Simulation summary

Calculations on Mo₂Ta₂Se₇Te in Pm with r2SCAN+rVV10 yield a D(E) averaged from about 0.4 eV below to about 0.4 eV above EF of 0.343 states/eV per atom. With DFT-PBEsol, we obtain for cubic PdSe₂ a D(E) averaged from about 0.4 eV below to about 0.4 eV above EF of 0.579 states/eV per atom. With MS2, we obtain for Si₃C₂Ge in P3m1 (remark: doubtful: the average over energy may be far from the value at the Fermi level itself, and can even change the other way) a D(E) averaged from about 0.4 eV below to about 0.4 eV above EF of 0.211 states/eV per atom. Calculations on T2-V₅B₂Si (uniaxial [100] strain of -1.2%) with DFT-PBEsol yield a D(E) averaged from about 0.4 eV below to about 0.4 eV above EF of 0.472 states/eV per atom, a strain-induced change in total energy of 2.349 meV/atom and a tension-positive uniaxial stress of -5.633 GPa. With GFN1-xTB (tight binding), we obtain for Mo₃NbS₄Se₄ in P3m1 ((0001) in-plane biaxial strain of +4.5%, no out-of-plane cell relaxation) (remark: doubtful: it relaxed to a cell whose proportions differ from the given one's by over 8%) a D(E) averaged from about 0.4 eV below to about 0.4 eV above EF of 0.327 states/eV per atom, a strain-induced change in total energy of 34.49 meV/atom and a mean in-plane normal stress in the tension-positive convention of 6.118 GPa. With DFT-PBE, we obtain for AlMn₂O₄ in Imma (+0.5% (001) biaxial strain) (remark: doubtful) a D(E) averaged from about 0.4 eV below to about 0.4 eV above EF of 0.351 states/eV per atom. Calculations on Ga₅InN₂As₄ in Pm with DFT (LDA) yield a D(E) averaged from about 0.4 eV below to about 0.4 eV above EF of 0.108 states/eV per atom. With DFT-PBEsol, we obtain for HfZrTa3NbC6 in Cm (+2.25% uniaxial strain along [001]) a D(E) averaged from about 0.4 eV below to about 0.4 eV above EF of 0.303 states/eV per atom, a strain-induced change in total energy of 8.344 meV/atom and a tension-positive uniaxial stress of 10.52 GPa. With PBE+D3(BJ), we obtain for AlB₅As₆ in Amm2 (under 1 GPa) (remark: doubtful) a D(E) averaged from about 0.4 eV below to about 0.4 eV above EF of 0.085 states/eV per atom. Calculations on Sn₃Si₃C₂Ge₄ in Pmm2 (+2% (100) biaxial strain) with DFT-PBE yield a D(E) averaged from about 0.4 eV below to about 0.4 eV above EF of 0.180 states/eV per atom. Calculations on Ni₃CoSi₈ in Cmmm (+2% strain along the [001] axis, no transverse cell relaxation) with DFT-PBE yield a D(E) averaged from about 0.4 eV below to about 0.4 eV above EF of 0.226 states/eV per atom, a strain-induced change in total energy of 3.971 meV/atom and a tension-positive uniaxial stress of 4.841 GPa. Calculations on Ti₂ZrHfSi₈ in C222 (shear strain of +3.6% between the [100] and [001] directions) with DFT-PBEsol yield a D(E) averaged from about 0.4 eV below to about 0.4 eV above EF of 0.344 states/eV per atom, a strain-induced change in total energy of 6.521 meV/atom and a shear stress σs of 3.870 GPa. Calculations on TiRuO4 in P-421m (+1% biaxial strain in the (100) plane, other dimensions held) with TPSS yield a D(E) averaged from about 0.4 eV below to about 0.4 eV above EF of 0.517 states/eV per atom. Calculations on AlW₆SiC₄ in P6̄m2 with DFT-PBEsol yield a D(E) averaged from about 0.4 eV below to about 0.4 eV above EF of 0.608 states/eV per atom. With PBE+D3(BJ), we obtain for Sn₆CuAg₅ in P3̄m1 (-0.5% (0001) biaxial strain) a D(E) averaged from about 0.4 eV below to about 0.4 eV above EF of 0.352 states/eV per atom and a mean in-plane normal stress in the tension-positive convention of -0.710 GPa. Calculations on WHf2SiO8 in P3m1 (at 8 GPa) with DFT-PBE yield a D(E) averaged from about 0.4 eV below to about 0.4 eV above EF of 0.357 states/eV per atom. With DFT-PBEsol, we obtain for Al₇CoTi₄ in Imm2 (-4.5% (001) biaxial strain) a D(E) averaged from about 0.4 eV below to about 0.4 eV above EF of 0.564 states/eV per atom. With DFT (LDA), we obtain for Co₉Pt₂Mn in P3̄m1 a D(E) averaged from about 0.4 eV below to about 0.4 eV above EF of 1.527 states/eV per atom, a degree of spin polarisation around EF of -17.96 % and a largest local spin magnetic moment μ_spin of 2.136 μB. Calculations on Al₂FeLa₃O₉ in P4/mmm (under 4 GPa) with DFT-r2SCAN yield a D(E) averaged from about 0.4 eV below to about 0.4 eV above EF of 0.164 states/eV per atom and a degree of spin polarisation around EF of -54.25 %. With RPBE, we obtain for W₂GeSi₃ in Pm a D(E) averaged from about 0.4 eV below to about 0.4 eV above EF of 0.152 states/eV per atom. Calculations on Si7C6Ge in R3m (at 3 GPa) with rev-vdW-DF2 yield a D(E) averaged from about 0.4 eV below to about 0.4 eV above EF of 0.124 states/eV per atom. Calculations on alpha-Ta5Si3 in I4/mcm (-0.5% biaxial strain in the (001) plane) with DFT (LDA) yield a D(E) averaged from about 0.4 eV below to about 0.4 eV above EF of 0.359 states/eV per atom, a strain-induced change in total energy of 1.103 meV/atom and a mean in-plane normal stress in the tension-positive convention of -2.274 GPa. Calculations on Ga₅In₅PtLa₂ in I4̄m2 with DFT-r2SCAN yield a D(E) averaged from about 0.4 eV below to about 0.4 eV above EF of 0.283 states/eV per atom. Calculations on AlCu₃Ni₂ in Pm (-2.4% (001) biaxial strain) with DFT-PBE yield a D(E) averaged from about 0.4 eV below to about 0.4 eV above EF of 0.722 states/eV per atom, a degree of spin polarisation around EF of -23.96 %, a largest local spin magnetic moment μ_spin of 0.347 μB, a strain-induced change in total energy of 14.02 meV/atom and a mean in-plane normal stress in the tension-positive convention of -8.146 GPa. With DFT-PBEsol, we obtain for Pt4Bi7Sb in R3 (+1.6% biaxial strain in the (0001) plane, other dimensions held) a D(E) averaged from about 0.4 eV below to about 0.4 eV above EF of 0.373 states/eV per atom, a strain-induced change in total energy of 7.949 meV/atom and a mean in-plane normal stress in the tension-positive convention of 3.056 GPa. With SCAN, we obtain for W₂NbTa in C2/m (ordering with C2/m symmetry, 67% of pairs unlike) a D(E) averaged from about 0.4 eV below to about 0.4 eV above EF of 0.668 states/eV per atom. With DFT-PBEsol, we obtain for SnCo₂Si in Imm2 (-3% (100) biaxial strain) a D(E) averaged from about 0.4 eV below to about 0.4 eV above EF of 0.648 states/eV per atom. With optB88-vdW, we obtain for Sn₂NiAu in P3m1 a D(E) averaged from about 0.4 eV below to about 0.4 eV above EF of 0.425 states/eV per atom. With WC, we obtain for ReMoO5 in Cc (+2% biaxial strain in the (100) plane, other dimensions held) a D(E) averaged from about 0.4 eV below to about 0.4 eV above EF of 0.367 states/eV per atom. Calculations on Ni8GeSi3 in Imm2 (at 8 GPa) with DFT-PBEsol yield a D(E) averaged from about 0.4 eV below to about 0.4 eV above EF of 0.489 states/eV per atom. Calculations on YSc₂N₃ in P3̄m1 (using the Sc₂InN₃ cell parameters) with DFT-PBE yield a D(E) averaged from about 0.4 eV below to about 0.4 eV above EF of 0.039 states/eV per atom. Calculations on Al₈Cu₂NiTi in P422 (+2.4% (110) biaxial strain) with TPSS yield a D(E) averaged from about 0.4 eV below to about 0.4 eV above EF of 0.452 states/eV per atom.